Formula; Symmetry; Case; Theory; Longest Ag bond length in the first coordination shell [Å]; (010) out-of-plane strain [%]
ScAg5; C2/m; +1% biaxial strain in the (010) plane; r²SCAN; 3.060; -1.625